DFT results

Compound  Space group  Case  Theory  Remark  Highest phonon wavenumber at q = 0 (without LO–TO splitting) [cm⁻¹]
ScYAlN₃  P3m1, trigonal  -  MACE-MPA-0 (machine-learned potential)  without LO-TO splitting  649
Ga2CS  P3m1  +3% biaxial strain in the (0001) plane  PET-OMAD-S (machine-learned potential)  without LO-TO splitting  612
MnNi₂O₄  Fd-3m, cubic  -  SevenNet-l3i5 (machine-learned potential)  not the ground state; without LO-TO splitting  574
InAuSb₂  P3m1, trigonal  -  PET-OMat-S (machine-learned potential)  without LO-TO splitting  162